| Crystal | Space group | Method | Modulus of rigidity (Hill average) [GPa] | Modulus of elasticity (Hill average) [GPa] | max. Γ phonon freq. (computed cell) [1/cm] | Excess enthalpy over a mechanical mixture of I4/mmm YbNi$_2$Si$_2$ and I4/mmm YbCo$_2$Si$_2$ [meV/atom] | Voigt-Reuss-Hill Poisson ratio ν$_{VRH}$ | Longitudinal wave speed c$_L$ in a polycrystal [km/s] |
|---|---|---|---|---|---|---|---|---|
| Yb2CoNi3Si4 | C222 | MACE-MPA-0 (machine-learned potential) | 58.80 | 149.1 | 350.9 | -0.163 | 0.268 | 4.933 |